{"compound": "the reaction CH3CH(CH3)OH* → CH3CH(CH3)O* + H* on Ru(0001) precovered with 1.9 (EtCp) per nm²", "system": "1.59 nm² cell", "method": "harmonic transition-state theory on optB88-vdW//rev-vdW-DF2", "remark": "the same calculation in rev-vdW-DF2 missed its lab check on clean surfaces' barriers; may be too fast, as any rise to the separated fragments isn't counted", "log10(kf/s⁻¹) at 200 °C": 9.2, "log10(kf/s⁻¹) at 300 °C": 9.8, "log10(kf/s⁻¹) at 400 °C": 10.3}
{"compound": "elementary step MoO2(CH3)F* + H* → MoO2F* + CH4* on Mo(110)", "method": "harmonic transition-state theory on optB88-vdW//rev-vdW-DF2", "remark": "the same calculation in rev-vdW-DF2 missed its lab check on barriers; the saddle is only one stage's, and another may be higher; DFT didn't follow the whole path", "log10 of the forward rate constant in s⁻¹ at 200 °C, per site at unit coverages": 5.9, "log10 of the forward rate constant in s⁻¹ at 300 °C, per site at unit coverages": 7.3, "log10 of the forward rate constant in s⁻¹ at 400 °C, per site at unit coverages": 8.3, "log10 of the reverse rate constant in s⁻¹ at 300 °C, per site at unit coverages": 5.1}
{"compound": "the reaction CH2C(O)CHC(CH2)O* → CH2C(O)CHC(CH)O* + H* on Rh(111) precovered with 6.0 O per nm²", "system": "1.01 nm² cell", "method": "harmonic transition-state theory on RPBE//rev-vdW-DF2", "log10(kf/s⁻¹) at 200 °C": 2.9, "log10(kf/s⁻¹) at 300 °C": 4.8, "log10(kf/s⁻¹) at 400 °C": 6.2, "log10 of the reverse rate constant in s⁻¹ at 300 °C, per site at unit coverages": 9.9}